| formula | system | functional | remark | result |
|---|---|---|---|---|
| InGaZnO4 (amorphous, quench rate = 3 K/ps) | O atom (neighbours Ga at 2.00 Å (which has 5 O), Zn at 2.00 Å (4 O), Zn at 2.06 Å (4 O), In at 2.36 Å (6 O)), defect-free, melt-quenched sample 3, broadened by 1 eV, energy scale aligned to the experimental peak of ZnO | LAK with a full core hole on r2SCAN geometries | such values missed their lab check; a learned potential made the glass | E_onset (O K-edge, σ = 0.25 Mb) 531.96 eV; center of mass of the O K-edge XAS spectrum between 528 and 548 eV 538.24 eV; E_peak (O K-edge XAS, peak 1 of 3) 533.5 eV; O K-edge XAS peak position (peak 2 of 3) 537.0 eV; O K-edge XANES peak position (peak 3 of 3) 539.0 eV |
| indium gallium oxide (amorphous, 3 In per 1 Ga) | O atom (neighbours In at 2.08 Å (which has 5 O), In at 2.08 Å (5 O), In at 2.13 Å (6 O)), defect-free, melt-quenched sample 2, broadened by 1 eV, energy scale aligned to the experimental peak of ZnO | r2SCAN with a full core hole | such values missed their lab check; a learned potential made the glass | E_onset (O K-edge, σ = 0.25 Mb) 531.30 eV; center of mass of the O K-edge XAS spectrum between 528 and 548 eV 538.40 eV; E_peak (O K-edge XAS, peak 1 of 3) 532.8 eV; O K-edge XAS peak position (peak 2 of 3) 539.6 eV; O K-edge XANES peak position (peak 3 of 3) 543.7 eV |
| non-crystalline In–Ga–Zn oxide with [In]:[Ga]:[Zn] = 3:1:2 | O atom (neighbours In at 2.06 Å (which has 5 O), In at 2.08 Å (6 O), In at 2.10 Å (6 O)), quench 4, defect-free, rearranged to lower energy, 1 eV broadening, energies calibrated to expt. ZnO peak | LAK with a full core hole on r2SCAN geometries | such values missed their lab check; a learned potential made the glass | E_onset (O K-edge, σ = 0.25 Mb) 531.06 eV; center of mass of the O K-edge XAS spectrum between 528 and 548 eV 538.33 eV; E_peak (O K-edge XAS, peak 1 of 3) 533.3 eV; O K-edge XAS peak position (peak 2 of 3) 537.2 eV; O K-edge XANES peak position (peak 3 of 3) 546.6 eV |
| non-crystalline In–Ga–Zn oxide with [In]:[Ga]:[Zn] = 4:2:3 | O atom (neighbours Ga at 1.88 Å (which has 5 O), Zn at 1.93 Å (4 O), In at 2.11 Å (6 O)), defect-free, melt-quenched sample 3, broadened by 1 eV, energy scale aligned to the experimental peak of ZnO | r2SCAN with a full core hole | such values missed their lab check; a learned potential made the glass | E_onset (O K-edge, σ = 0.25 Mb) 531.47 eV; center of mass of the O K-edge XAS spectrum between 528 and 548 eV 538.76 eV; E_peak (O K-edge XAS, peak 1 of 3) 533.2 eV; O K-edge XAS peak position (peak 2 of 3) 539.1 eV; O K-edge XANES peak position (peak 3 of 3) 542.9 eV |
| In2O3 in the amorphous state | O atom (neighbours In at 2.07 Å (which has 5 O), In at 2.08 Å (6 O), In at 2.14 Å (6 O)), defect-free, melt-quenched sample 2, broadened by 1 eV, energy scale aligned to the experimental peak of ZnO | LAK with a full core hole on r2SCAN geometries | such values missed their lab check; a learned potential made the glass | E_onset (O K-edge, σ = 0.25 Mb) 531.45 eV; center of mass of the O K-edge XAS spectrum between 528 and 548 eV 538.09 eV; E_peak (O K-edge XAS, peak 1 of 3) 534.0 eV; O K-edge XAS peak position (peak 2 of 3) 535.7 eV; O K-edge XANES peak position (peak 3 of 3) 538.1 eV |
| non-crystalline In–Ga–Zn oxide with [In]:[Ga]:[Zn] = 5:1:3 | O atom (of a hydroxyl; neighbours Zn at 2.01 Å (which has 4 O), In at 2.17 Å (5 O), In at 2.30 Å (6 O); H at 1.002 Å; 1.0 Å from the defect) at interstitial H (charge +1; as a hydroxyl; nearest metals Zn at 2.2 Å, Ga at 2.5 Å, In at 2.7 Å, In at 2.7 Å and In at 2.7 Å), 1 eV smearing, energy calibration from the experimental ZnO peak position | r2SCAN with a full core hole | such values missed their lab check; a learned potential made the glass; the structure isn't a minimum in HSE06 | E_onset (O K-edge, σ = 0.25 Mb) 533.12 eV; center of mass of the O K-edge XAS spectrum between 528 and 548 eV 539.52 eV; E_peak (O K-edge XAS, peak 1 of 2) 536.0 eV; O K-edge XAS peak position (peak 2 of 2) 539.9 eV |
| amorphous In-Zn oxide (In:Zn = 1:3) | O atom (neighbours Zn at 1.91 Å (which has 4 O), Zn at 2.06 Å (5 O), Zn at 2.08 Å (4 O), In at 2.15 Å (5 O)), defect-free, quenched sample 1, 1 eV broadening, energy scale calibrated to ZnO's measured peak | r2SCAN with half a core hole | such values missed their lab check; a learned potential made the glass | E_onset (O K-edge, σ = 0.25 Mb) 531.11 eV; center of mass of the O K-edge XAS spectrum between 528 and 548 eV 538.75 eV; E_peak (O K-edge XAS, peak 1 of 4) 534.1 eV; O K-edge XAS peak position (peak 2 of 4) 535.6 eV; O K-edge XANES peak position (peak 3 of 4) 538.0 eV; O K-edge XANES peak energy (peak 4 of 4) 540.8 eV |
| non-crystalline In–Ga–Zn oxide with [In]:[Ga]:[Zn] = 2:1:1 | O atom (neighbours Zn at 2.00 Å (which has 3 O), In at 2.06 Å (5 O), In at 2.11 Å (5 O); 2.92 Å from the defect) at an O vacancy (charge 0; the missing O was bonded to 3 In and 1 Zn; nearest metals Zn at 1.8 Å, In at 1.9 Å, In at 2.1 Å, In at 2.2 Å and In at 3.6 Å), 1 eV smearing, energy calibration from the experimental ZnO peak position | r2SCAN with half a core hole | such values missed their lab check; a learned potential made the glass; includes a lasting rearrangement of the glass | E_onset (O K-edge, σ = 0.25 Mb) 530.53 eV; center of mass of the O K-edge XAS spectrum between 528 and 548 eV 538.59 eV; E_peak (O K-edge XAS, peak 1 of 3) 532.9 eV; O K-edge XAS peak position (peak 2 of 3) 538.5 eV; O K-edge XANES peak position (peak 3 of 3) 545.0 eV |